DFT results

With DFT-PBEsol, we obtain for triclinic C22H25Br2NO2S2Pb [#2] (remark: doubtful) a hole effective mass (harmonic mean over directions) of 4.094 mₑ.
With DFT-r2SCAN, we obtain for kyanite (Al2SiO5) (-2.4% (100) biaxial strain) a hole effective mass (harmonic mean over directions) of 2.143 mₑ, a strain energy of 15.78 meV/atom and a mean in-plane stress (negative in compression) of -11.40 GPa.
Calculations on triclinic Ag5PdAl [#1] (pressurized to 16 GPa) with DFT (LDA) yield a density of electronic states g(E) within roughly 0.2 eV on either side of the Fermi level of 0.285 states/eV per atom.
With SCAN+rVV10, we obtain for trigonal TaW3S5Te3 [#156] a formation energy from the elements of -0.59 eV atom⁻¹.
With TM, we obtain for Ag3Pd2Sn [C2] (at 2.5 GPa) a density of electronic states g(E) within roughly 0.2 eV on either side of the Fermi level of 0.344 states/eV per atom.
With DFT-PBEsol, we obtain for rhombohedral PuAl3 [#166] (+1.2% uniaxial strain parallel to [11-20]) (remark: not the ground state) a density of electronic states g(E) within roughly 0.4 eV on either side of the Fermi level of 1.680 states/eV per atom, a spin polarisation near the Fermi level of 72.44 %, a highest spin moment of any atom of 4.805 μ_B, a strain energy of 0.966 meV/atom and a uniaxial normal stress (compression negative) of 1.329 GPa.
With DFT-HSE06, we obtain for tetragonal CuNi5Al2 [#139] a volume of 11.1 Å³ per atom.
With DFT (LDA), we obtain for C12H12Cl4CuN2 [P-1] (remark: doubtful: the run may have ended in a false, metastable or unconverged electronic or spin state) a highest spin moment of any atom of 0.000 μ_B.
With PBEsol+DMFT, we obtain for orthorhombic LiCoF4 [#65] (remark: not the ground state) a largest persistent d-electron local moment in the paramagnet of 3.805 μ_B and a largest instantaneous d-electron local moment of 3.827 μ_B.
Calculations on orthorhombic NbW2Al6 [#21] with DFT-PBEsol yield a density of electronic states g(E) within roughly 0.2 eV on either side of the Fermi level of 0.766 states/eV per atom.
Calculations on orthorhombic Al6PSb5 [#47] (pressurized to 3 GPa) with LAK yield a density of electronic states g(E) within roughly 0.4 eV on either side of the Fermi level of 0.418 states/eV per atom.
With SevenNet-0 (machine-learned potential), we obtain for trigonal SrCaAg2AsP [#164] (-1.5% (0001) biaxial strain) a volume of 22.9 Å³ per atom.